Calculated properties

[HSE06 (relaxed in HSE06)] interstitial O2 molecule in amorphous In-Ga-Zn oxide (In:Ga:Zn = 4:1:1), at a site beside a void where it rests at charge 0 as a triplet O2 molecule, with O bonded to no metal, and O bonded to In at 2.48 Å, Fermi level at the conduction band minimum, against O2 gas (remark: a learned potential made the glass; not checked against measurements, and a related check on crystals missed; without dispersion; one site in one model; includes a lasting rearrangement of the glass): E_form, charge state -1 = 0.91 eV, E_form, charge state -2 = 0.61 eV